When Ti2VO5 [P2_1/m] is calculated with r²SCAN+U, the formation energy is -3.02 eV per atom. We ran rev-vdW-DF2 on LaS3 [Cmcm] and found that its formation energy is -1.28 eV per atom. We ran r2SCAN on MgTeO4 [Pbcn] and found that its formation energy is -1.77 eV per atom. When Ba2CaP2 [P21/c] is calculated with HSE06, the formation energy is -1.21 eV per atom. When Ga2Ti2O7 [P-1] is calculated with r²SCAN+U, the formation energy is -2.76 eV per atom. When Ga2Al2GeO8 [C2/m] is calculated with HSE06, the formation energy is -2.37 eV per atom. We ran r2SCAN on Gd3Ni7B2 [P6_3/mmc] and found that its formation energy is -0.44 eV per atom. We ran r2SCAN on FeNi5P [P4/mmm] and found that its formation energy is -0.29 eV per atom. When CeMg(PO4)2 [I-4m2] is calculated with r²SCAN+rVV10, the formation energy is -2.96 eV per atom. When KGaPH [P3m1] is calculated with HSE06, the formation energy is -0.45 eV per atom. We ran r2SCAN on PdAg3 [I4/mmm] and found that its formation energy is -0.07 eV per atom. When Hf4CO [P2/m] is calculated with r2SCAN, the formation energy is -1.31 eV per atom. When Ba3Zn2Ga4 [P-6m2] is calculated with r²SCAN+rVV10, the formation energy is -0.45 eV per atom. When Na3Mg2Sn [I41/amd] (no spin) is calculated with r2SCAN, the formation energy is -0.12 eV per atom. We ran r2SCAN on HfNi5 [F-43m] and found that its formation energy is -0.32 eV per atom. We ran r²SCAN+rVV10 on CuBe2GaTe4 [I-4] and found that its formation energy is -0.38 eV per atom.